Calculated properties

According to r²SCAN, a Zn atom (bonded to 4 O; 3.53 Å from the defect) at interstitial H (charge -1; as H on metal; nearest metals Zn at 1.6 Å, Zn at 1.7 Å, Zn at 2.4 Å, Zn at 2.4 Å and Zn at 3.0 Å) in amorphous Ga-Zn oxide (Ga:Zn = 1:5) (remark: not checked against measurements; a learned potential made the glass; usually not the lowest form at this charge; without the cell's charged background, about 0.2 eV higher per unit of positive charge; with the core hole its sign may differ) has an initial-state Zn 1s binding-energy shift (relative to its element's mean in the defect-free film) of -0.16 eV and an initial-state Zn 1s binding-energy shift (relative to the same atom without the defect) of 0.03 eV.
At the r²SCAN level, a Zn atom (bonded to 4 O; 3.94 Å from the defect) at an O vacancy (charge 0; the missing O was bonded to 2 Ga and 1 Zn; nearest metals Ga at 1.4 Å, Zn at 1.7 Å, Ga at 1.8 Å, Zn at 3.3 Å and Ga at 3.5 Å) in amorphous Ga-Zn oxide (Ga:Zn = 2:1) (remark: not checked against measurements; a learned potential made the glass; with the core hole its sign may differ) shows an initial-state Zn 1s binding-energy shift (relative to its element's mean in the defect-free film) of -0.39 eV and an initial-state Zn 1s binding-energy shift (relative to the same atom without the defect) of -0.01 eV.
At the r²SCAN level, a Zn atom (bonded to 3 O and 1 H; to 4 O without the defect; 1.87 Å from the defect) at an O vacancy holding one H (charge +1; as H on metal; the missing O was bonded to 2 Ga and 1 Zn; nearest metals Ga at 1.7 Å, Zn at 2.1 Å, Ga at 2.4 Å, Zn at 3.5 Å and Zn at 3.6 Å) in amorphous oxide with a metal composition of In:Ga:Zn = 1:1:2 (remark: not checked against measurements; a learned potential made the glass; without the cell's charged background, about 0.2 eV higher per unit of positive charge; with the core hole its sign may differ) shows an initial-state Zn 1s binding-energy shift (relative to its element's mean in the defect-free film) of 0.89 eV and an initial-state Zn 1s binding-energy shift (relative to the same atom without the defect) of 0.84 eV.
According to r²SCAN, a Zn atom (bonded to 5 O; to 4 O without the defect; 2.64 Å from the defect) at interstitial H (charge -1; as a hydroxyl; nearest metals Zn at 2.3 Å, Zn at 2.6 Å, In at 2.7 Å, In at 2.9 Å and In at 2.9 Å) in amorphous oxide with a metal composition of In:Ga:Zn = 5:1:6 (remark: not checked against measurements; a learned potential made the glass; it may ionize in a larger cell; metals trap two of the electrons, and in HSE06 such forms are almost never as stable as charge +1; includes a lasting rearrangement of the glass; without the cell's charged background, about 0.2 eV higher per unit of positive charge; with the core hole its sign may differ) has an initial-state Zn 1s binding-energy shift (relative to its element's mean in the defect-free film) of -0.01 eV and an initial-state Zn 1s binding-energy shift (relative to the same atom without the defect) of -0.42 eV.
According to r²SCAN, a Zn atom (neighbours O at 1.96, 1.98, 2.09, 2.13 and 2.17 Å; nearest metal In at 2.85 Å) in amorphous oxide with a metal composition of In:Ga:Zn = 2:1:2 (quenched, defect-free, sample ID 7) (remark: not checked against measurements; a learned potential made the glass) has an initial-state Zn 1s binding-energy shift (relative to its element's mean in the defect-free film) of -0.29 eV.
According to r²SCAN, a Zn atom (neighbours O at 2.05, 2.10, 2.12 and 2.14 Å; H at 1.74 Å; nearest metal Ga at 2.87 Å; 1.74 Å from the defect) at interstitial H (charge -1; as H on metal; nearest metals Zn at 1.7 Å, Zn at 2.0 Å, In at 2.4 Å, In at 2.8 Å and Ga at 3.6 Å) in amorphous In-Ga-Zn oxide (In:Ga:Zn = 2:3:1) (remark: not checked against measurements; a learned potential made the glass; usually not the lowest form at this charge; includes a lasting rearrangement of the glass; without the cell's charged background, about 0.2 eV higher per unit of positive charge; with the core hole its sign may differ) has an initial-state Zn 1s binding-energy shift (relative to its element's mean in the defect-free film) of 0.02 eV and an initial-state Zn 1s binding-energy shift (relative to the same atom without the defect) of 0.37 eV.
According to r²SCAN, a Zn atom (bonded to 4 O; 3.57 Å from the defect) at an O vacancy holding one H (charge +1; as H on metal; the missing O was bonded to 2 In and 2 Zn; nearest metals Zn at 1.9 Å, In at 2.1 Å, In at 2.2 Å, Zn at 2.3 Å and Zn at 3.0 Å) in a-InZnO (In:Zn = 1:1) (remark: not checked against measurements; a learned potential made the glass; without the cell's charged background, about 0.2 eV higher per unit of positive charge; with the core hole its sign may differ) has an initial-state Zn 1s binding-energy shift (relative to its element's mean in the defect-free film) of 0.02 eV and an initial-state Zn 1s binding-energy shift (relative to the same atom without the defect) of 0.04 eV.